First-principles data

| Compound | System | Theory | Remark | Result |
|---|---|---|---|---|
| O-covered GaAs(110) at a coverage of 26.6 O atoms/nm², starting from the clean surface | reaction 1/2 O2(g) → O(surface), cell area 1.35 nm² | r²SCAN+rVV10 | this method missed its lab check on metals; a rebuilt layer, which a real surface needn't reach | avg. reaction energy, zero to current coverage -2.46 eV; mean differential reaction energy over the coverage step from 17.7 per nm² to this coverage -2.39 eV |
| 21.7 O per nm² adsorbed on fully Cl-capped Ge(111) (one Cl on every topmost Ge) | reaction O(g) → O(surface), cell area 1.25 nm² | HSE06//r²SCAN+rVV10 | r2SCAN+rVV10 missed its lab check on metals; a rebuilt layer, which a real surface needn't reach | avg. reaction energy, zero to current coverage -5.09 eV |